Calculated properties

Compound; Symmetry; Functional; Result; observed
scandium(III) oxide; P6₃/mmc; AM05; computed Eg 3.02 eV; Sc2O3 (Ia-3): band gap = 5.7 eV
NaMoTl2F6; Fm-3m; r2SCAN meta-GGA; net spin moment 0.30 Bohr magnetons per atom; -